Simulation summary

| Compound | Space group | System | Theory | Workfunction [eV] |
|---|---|---|---|---|
| LiCu2Sn | P63/mmc, No. 194 | (11-20)-oriented surface | PBEsol | 4.16 |